## LiSr4B3N6 (space group Im-3m), neutral boron vacancy, 28-atom supercell, referenced to the pure elements
HSE06 results
remark: doubtful: it includes the strain energy of another functional's geometry
defect formation energy: 5.03 eV